Computed values

Within r2SCAN+rVV10, the cesium mercury scandium telluride CsHgScTe3 (No. 63) is found to have a mass per unit volume of 6.06 g/cm³, an energy relative to competing phases of 4 meV/atom and a cohesive energy of 3.26 eV per atom.

Within r²SCAN, interstitial Cl in C40 NbSi2 (P6222) is found to have a change in cell volume induced by one extra chlorine atom of 23.5 Å³ and a change in total magnetic moment of the cell on adding one Cl atom of 0.00 μ_B.

Within r²SCAN, the point defect Cl_i in Zr5O2N5 (No. 12) is found to have a change in total magnetic moment of the cell on adding one Cl atom of 0.00 μ_B.

Within r2SCAN+rVV10, SnGe2Si (I-42d) is found to have a net spin moment of 0.00 μ_B/atom.

Within r2SCAN+rVV10, the chromium niobium telluride CrNbTe5 (No. 11) is found to have a mass per unit volume of 6.74 g/cm³, an energy relative to competing phases of 3 meV/atom, a cohesive energy of 3.72 eV per atom and a DOS at E_F of 0.16 per eV per atom.

HgRe2O8 (P-3m1) was studied in rev-vdW-DF2, where its net spin moment equals 0.00 μ_B/atom.

The (10-12) face of hafnium niobium carbide Hf2NbC3 (No. 164) was studied in r²SCAN, where its specific surface energy equals 1.69 J/m2.

the scandium selenide Sc5Se7 (No. 12) was studied in r²SCAN, where its formation enthalpy equals -1.90 eV per atom.

Within HSE, Mg2CdZn2S5 (I-4m2) is found to have a theoretical minimum direct band gap of 3.38 eV and a theoretical SOC-corrected band gap of 3.36 eV.

Within r²SCAN, the (001) face of radium yttrium oxide Ra5YO6 (No. 12) is found to have a specific surface energy of 0.26 J/m2.

Within r2SCAN+rVV10, Zr3Si2 (P4/mbm) is found to have a mass per unit volume of 5.89 g/cm³, a cohesive energy of 6.46 eV per atom and a DOS at E_F of 0.763 per eV per atom. When it is measured, the density is 5.9 g/cm³ (tetragonal, theoretical density).

TiTaSbO6 (No. 2) was studied in r2SCAN+U, where its net spin moment equals 0.00 μ_B/atom.

Within DD-r2SCANH with spin-orbit coupling, Ca2YSbO6 (No. 14) is found to have a theoretical band gap E_g of 7.22 eV.

the zinc molybdenum oxide ZnMoO2 (No. 166) was studied in r2SCAN+U, where its highest magnetic moment on any atom equals 1.71 μ_B, its magnetisation μ_0M equals 0.00 T, its magnitude of the spin polarization at the Fermi level equals 0.00 % and its magnetic energy difference ΔE = E_other − E_FM (lowest-energy other order) equals -88 meV per magnetic atom.

Within r2SCAN, against HSE06's band edges, the point defect N_O in zinc gallium aluminum oxide ZnGaAlO4 (No. 74) is found to have a donor ionisation energy (E_C − E_D) of 3.77 eV, a N defect level depth (deepest level) of 2.17 eV and an acceptor ionisation energy (E_A − E_V) of 2.17 eV.

Within HSE, NaLi2AsO4 (Pmn21) is found to have a theoretical minimum direct band gap of 6.34 eV.